DFT results

WMoS4 in P-6m2 / r2SCAN+rVV10 / formation energy: -1.03 eV per atom
CsCl-type CsI in Pm-3m / AM05 / formation energy: -1.58 eV per atom [measured: formation enthalpy -346.6 kJ/mol (298 K)]
Bi2SeTe2, 2D slab, bilayer, parallel stacking, Te over Te / r²SCAN / calculated Eg (direct): 0.803 eV
Ag2AuAs in Cmcm / GGA-PBE / ρ: 9.638 g/cm^3 / average nearest-neighbour interatomic distance: 2.559 Å / unit cell dimension a: 8.150 Å / cell parameter along the b axis: 5.563 Å / lattice constant c: 7.413 Å / mean Ag–neighbor distance (15 nearest neighbors): 3.376 Å